- InGaZnO₄ in the amorphous phase, Zn atom (bonded to 5 O; to 6 O without the defect; 2.35 Å from the defect) at an O vacancy (charge +2; the missing O was bonded to 1 In, 2 Ga and 1 Zn; nearest metals In at 2.3 Å, Zn at 2.3 Å, Ga at 2.4 Å, Ga at 2.7 Å and Ga at 2.9 Å): r²SCAN (remark: such values missed their lab check; a learned potential made the glass; includes a lasting rearrangement of the glass) C_Q (e²qQ/h) of ⁶⁷Zn 15.7 MHz, asymmetry parameter of the nuclear quadrupole interaction 0.25
- c-BP, iron in an interstitial position: DD-RSH-CAM (remark: a lower state may be missing; this method missed its lab check) lowest stable charge state 0.00 e
- the reaction Al(C2H5)3* + TiF4* → Al(C2H5)3F* + TiF3* on Al-terminated γ-TiAl(110): harmonic transition-state theory on rev-vdW-DF2 (remark: this method missed its lab check on barriers; a lower minimum than the products' lies just after the saddle; only an estimate, as no saddle converged) lg(k_rev/s⁻¹) at 300 °C, site-normalised, unit coverages 8.9
- H-covered 4H-SiC(000-1) with bilayer steps, reaction NH3(g) + H* → NH2* + H2(g) (exchange with a surface group; the two bonds swap partners) at a surface Si atom at a step's edge, 2.62 nm² cell: transition-state theory on rev-vdW-DF2//r2SCAN+rVV10 (remark: not checked against measurements) lg(r/s⁻¹) per free surface site, gas → TS, 1 Torr, 1100 °C -4.4, lg(r/s⁻¹) per free surface site, gas → TS, 1 Torr, 1350 °C -3.0, lg(r/s⁻¹) per free surface site, gas → TS, 1 Torr, 1600 °C -2.0
- Al₃Ni₂ [P-3m1, trigonal], interstitial hydrogen diffusion: PBEsol on rescaled r2SCAN geometries (remark: not checked against measurements) activation barrier for 3D migration neglecting zero-point vibrational energy 0.69 eV, energy barrier to diffusion in 3D with zero-point vibrational energy from r2SCAN 0.64 eV
- monoclinic HfO₂ [P2₁/c, monoclinic], complex formed by hafnium-site aluminum and hydrogen in an interstitial position, charge -1, spin 1/2, about C1 symmetry, nucleus: Hf with 7 O at 2.07 to 2.23 Å, 3.26 Å from the atom with the most spin: PBEsol on HSE06 geometries (remark: this charge is never the stable one) integrated spin magnetization in the atom's Voronoi volume 0.128 electrons
- amorphous InGaZnO_x (In/Ga/Zn molar ratio 1/1/2), O atom (bonded to 1 In, 1 Ga and 2 Zn; 3.13 Å from the defect) at interstitial H (charge -1; as a hydroxyl; nearest metals Zn at 2.3 Å, Zn at 2.3 Å, Ga at 2.5 Å, Ga at 2.8 Å and In at 3.0 Å): HSE06 on r2SCAN geometries (remark: such values missed their lab check; a learned potential made the glass; metals trap two of the electrons, and in HSE06 such forms are almost never as stable as charge +1) ¹⁷O C_Q -2.11 MHz
- unmodified molybdenum (110), ordered monolayer of the thiol C10H5F17S (R-SH → RS* + ½ H2, R = 1H,1H,2H,2H-perfluorodecyl), 2.86 molecules per nm², 1 per cell: optB88-vdW on rev-vdW-DF2 geometries (remark: this kind of calculation missed its lab check; such changes were mostly too negative; noisy by about 0.05 eV) coating-induced work function change -0.14 eV